hcp Ho (P63/mmc, No. 194)
functional: DFT-r2SCAN
avg. Bader charge (Ho): 0.01 e

Mn6TaO12 (R-3, No. 148)
functional: r²SCAN+U
calculated energy gap: 0.0 eV